Crystal  System  Functional  Remark  ¹⁷O quadrupolar coupling constant C_Q [MHz]
a-InGaZnO<sub>4</sub>  O atom (bonded to 3 In; 2.58 Å from the defect) at an O vacancy holding one H (charge -1; as H on metal; the missing O was bonded to 1 In, 1 Ga and 1 Zn; nearest metals Ga at 1.4 Å, In at 1.7 Å, Zn at 2.2 Å, Zn at 3.3 Å and In at 3.5 Å)  HSE06 on r²SCAN geometries  such values missed their lab check; a learned potential made the glass; metals trap two of the electrons, and in HSE06 such forms are almost never as stable as charge +1  5.63